- reaction H2O2* → 2 OH* on Ir(111) precovered with 1.9 (EtCp) per nm², lateral cell area: 1.61 nm²: RPBE//rev-vdW-DF2 (remark: it binds differently on the clean surface; the clean surface's cell may differ in width) change in transition-state energy from the clean surface, with both energies relative to the gas 0.16 eV
- Si vacancy with added H near the interface of pseudomorphic Si0.5Ge0.5 on Si(001), distance from interface 1 into the Si: 3.4 Å: HISS (remark: one site in one model; the same calculation in HSE06 missed its lab check) (0/-1) charge transition level above the VBM of Si0.5Ge0.5 0.59 eV
- anatase-phase TiO2/GeO2 superlattice with (001) interfaces, 2:1 cation layers per repeat, no external stress: DFT-PBEsol (remark: not checked against measurements) energy relative to 0.667 anatase TiO2 + 0.333 rutile GeO2 106.0 meV per formula unit
- clean Ge(100)-p(2×2) buckled-dimer surface after addition of 1.6 O atoms per nm², recoil ejection of GeO from the surface, GeO with its shared ligands kicked outward normal to the surface, its Ge bonded to 3 surface Ge and 1 surface O atoms, its O atoms making 1 bonds to surface Ge, Ge 0.82 Å under the uppermost atom, 1.28 nm², 0 K, one run at 6.565 eV recoil: r2SCAN molecular dynamics perpendicular kinetic energy E⊥ of GeO at 14.96 fs 5.15 eV, perpendicular kinetic energy E⊥ of GeO at 30.94 fs 3.34 eV, perpendicular kinetic energy E⊥ of GeO at 51.82 fs 2.04 eV, perpendicular kinetic energy E⊥ of GeO at 75.73 fs 2.10 eV, perpendicular kinetic energy E⊥ of GeO at 101.35 fs 1.46 eV, perpendicular kinetic energy E⊥ of GeO at 135.63 fs 0.71 eV